Computed values

Cs2TeO4 (Pnma) was studied in DFT-r2SCAN (remark: has imaginary modes; without LO-TO splitting), where its highest phonon wavenumber at q = 0 (without LO–TO splitting) equals 810 cm⁻¹.